DFT results

Within RPBE//r2SCAN+rVV10, a neutral Al atom on Si's site in clean Si(001)-2×1, with its top layer of Ge (2.36 nm² cell) (remark: r2SCAN+rVV10 missed its lab check; may include the trapping of the dopant's carrier) is found to have an energy change on moving the atom from the ninth to the second layer of -0.44 eV, a segregation energy to the 3rd atomic layer from the 9th, between the dimer rows (negative = energetically favored) of -0.37 eV, a segregation energy from the ninth to the third atomic layer (under a dimer row), negative if favourable of -0.45 eV, a segregation energy from layer 9 to layer 4 (between dimer rows), negative if favorable of -0.27 eV, a ΔE_seg (L9 → L4, sub-dimer-row site), <0 favourable of -0.12 eV and an E_seg(9→6), negative = favourable of -0.06 eV. Within PBEsol, a single Al adatom at a B-type step on Al(111) with Zn in every other edge site (remark: the same calculation in r2SCAN+rVV10 missed its lab check on barriers; the adatom is metastable, as it's lower once it enters or rearranges the surface; the added element's arrangement is assumed) is found to have an upper-terrace surface diffusion activation energy, hop mechanism of 0.110 eV, an E_d for hopping along the lower side of the step edge of 0.382 eV, a step-down diffusion barrier via the hopping mechanism, relative to the upper-edge site of 0.153 eV, a Schwoebel barrier for hopping over the step edge (descent saddle less terrace saddle) of 0.043 eV, an E_a for step descent by exchange (initial state at the upper step edge) of 0.205 eV and a ΔE_ES for the exchange mechanism, E_TS(descent) − E_TS(terrace) of 0.095 eV. An O atom (bonded to 2 Ga; to 2 Ga and 1 Zn without the defect; 1.78 Å from the defect) at interstitial H (charge +1; as a hydroxyl; nearest metals Ga at 2.4 Å, Ga at 2.4 Å, Ga at 2.6 Å, Ga at 2.9 Å and Ga at 2.9 Å) in amorphous Ga-Zn-O with Ga:Zn = 2:1 was studied in r²SCAN (remark: such values missed their lab check; a learned potential made the glass; includes a lasting rearrangement of the glass), where its ¹⁷O C_Q equals 4.69 MHz and its asymmetry η_Q of the quadrupole coupling tensor equals 0.72. The etch step (*Si)2(*SiI)SiI + NH3(g) → (*Si)2(*SiI)Si(NH2) + HI(g) (NH3 replacing I) on Si(100)-2×1 with the dangling bond of every dimer atom saturated by one I (A_cell = 1.18 nm²) was studied in RPBE//r2SCAN+rVV10 (remark: not checked against measurements; includes the strain of a crowded layer), where its adsorption energy E_ads before reaction (negative = exothermic) equals -0.02 eV, its ΣE(isolated products) − ΣE(isolated reactants) equals -0.02 eV, its reaction energy ΔE_r (free reactants to adsorbed products, desorption excluded) equals 0.12 eV and its energy required to desorb the volatile reaction product equals -0.13 eV. The recoil ejection of HfF from the surface of reconstructed m-HfO2(001) (initially bare) with 11.4 per nm² of O→2 F substitutions (outward-normal kick to the whole HfF group incl. shared ligands, 2 Hf-O, 4 Hf-F and 1 F-Hf bonds to the surface, Hf 1.22 Å below the highest atom, 1.06 nm² cell, 0 K) was studied in RPBE on r2SCAN geometries (remark: not checked against measurements), where its neutral HfF removal energy at frozen geometry equals 19.24 eV. The band of the rock of CH3 bonded to C (mixed with the rock of CH2 bonded to C and N; the 4th highest in wavenumber of 7 such; 3 modes per cell) at the reacting site after the step O-H* + Hf(NEt2)4 → O-Hf(NEt2)3* + HNEt2 on α-cristobalite SiO2(101) with a single-silanol density of 4.9 nm⁻² (1.6 nm² per periodic cell) was studied in r2SCAN+rVV10 (remark: the product may have lower forms), where its relative weight of the specified vibration in the band equals 44 %. Within rev-vdW-DF2//r2SCAN+rVV10, the reaction NH2(surface) + HBr(g) → Br(surface) + NH3(g) on (0001)-oriented GaN with NH2 (θ = 0.75) and NH3 (θ = 0.25) on separate top Ga atoms, after Br-for-NH2 substitution at an areal density of 8.6 × 10¹⁴ cm⁻² (1.05 nm² slab cell) (remark: not checked against measurements; a rebuilt layer, which a real surface needn't reach; the polar slab has an unscreened field) is found to have a mean energy of reaction for building up this coverage from zero of -0.61 eV. CHCHCHCCHCH* → CHCHCCHCHC* + H* on Rh(100) was studied in r2SCAN+rVV10//rev-vdW-DF2 (remark: the same calculation in rev-vdW-DF2 missed its lab check), where its E_a from the adsorbed reactant equals 0.60 eV. Within r2SCAN+rVV10 on r2SCAN geometries, Ni interstitial in a-MgSiO3 (most stable site in each amorphous cell, cell-averaged) (remark: not checked against measurements; a learned potential made the glass) is found to have a trap level E_t − E_v (2+/+) of 1.69 eV and a trap level E_t − E_v (+/-) of 3.27 eV. An O atom (bonded to 1 Ga and 2 Zn; 2.87 Å from the defect) at an O vacancy holding one H (charge +1; as H on metal; the missing O was bonded to 1 In, 1 Ga and 1 Zn; nearest metals Zn at 2.0 Å, Ga at 2.0 Å, In at 2.9 Å, Ga at 3.1 Å and Ga at 3.2 Å) in amorphous In-Ga-Zn oxide (In:Ga:Zn = 1:2:1) was studied in r²SCAN (remark: not checked against measurements; a learned potential made the glass; without the cell's charged background, about 0.2 eV higher per unit of positive charge; with the core hole its sign may differ), where its initial-state O 1s core-level binding energy shift relative to the O average in the defect-free film equals -0.01 eV and its O 1s binding energy shift in the initial-state approximation, relative to the same atom without the defect equals 0.35 eV. Within transition-state theory on ωB97M-V//PBE0-D3(BJ), the gas-phase reaction Rh(Me-amd)(C2H4)2 + H2 → RhH(C2H4)2 + HMe-amd (Me-amd: N,N'-dimethylacetamidinato) (remark: not checked against measurements; the saddle lies below the separated products; oxidative addition wasn't searched) is found to have a log10(k′/s⁻¹), with k′ the pseudo-first-order rate constant at 100 Pa co-reactant and 400 °C of -2.5. The reaction Y-O + NH3 → Y-NH2 + H-O of one molecule with one Y-O bond in amorphous-phase Y2Si2O7 (one 2.26 Å target bond screened for a low TS and a low product, attacked Y coordinated by 8 O, leaving O coordinated by 1 Si and 2 Y at 98° and 141° to the bond) was studied in r2SCAN+rVV10 (remark: barely checked against measurements; a learned potential made the glass; other bonds change too; probably about 0.2 eV too low, to judge by coupled cluster on molecules; the search is unsure in glasses with a metal; the attacked bond doesn't fully break), where its reaction barrier measured from the free molecule and the empty glass equals -0.09 eV and its E_a (from the molecule's lowest state next to the bond) equals 0.72 eV. the dissociation of adsorbed RuCl2(CO)3 to adsorbed RuCl2(CO)2 and CO on the Ru(0001) surface with CH3 preadsorbed at a coverage of 3.9 nm⁻² (slab cell with a surface area of 1.02 nm²) was studied in harmonic transition-state theory on rev-vdW-DF2 (remark: this method missed its lab check on clean surfaces' barriers; it may split as it lands; may be too fast, as any rise to the separated fragments isn't counted), where its 200 °C forward rate constant, log10(k/s⁻¹) equals 9.7, its 300 °C forward rate constant, log10(k/s⁻¹) equals 10.1 and its 400 °C forward rate constant, log10(k/s⁻¹) equals 10.5. Within ωB97M-V//ωB97X-D3(BJ), the complex between the products GeCl(NH2)3 and HCl of the gas-phase GeCl2(NH2)2 + NH3 protolysis (spin-zero state) (remark: not checked against measurements) is found to have a ΔH(298 K) relative to separated reactants of 23.5 kJ/mol. Ni on Si's site in zinc-blende SiGe [F-43m] (an ordered alloy, in its lowest form at each charge) was studied in HSE06 (remark: the same atoms are lower as another defect; the spin is unsure; it may have changed its form; not checked against measurements), where its CTL (0/-1) from the valence band edge at -1% strain, [110] uniaxial loading, most favourable orientation equals 0.326 eV. The reaction Sn (adatom) + Si (top layer) → Sn (top layer) + Si (adatom) (an adatom's exchange into the top layer) on biaxially strained (+1.5%) clean Si(001)-(2×1) (in-plane supercell area 2.44 nm²) was studied in rev-vdW-DF2//r2SCAN+rVV10 (remark: not checked against measurements; a higher saddle may lie on the way; its electronic state is in doubt), where its E_a equals 1.12 eV and its E_a,rev equals 0.93 eV.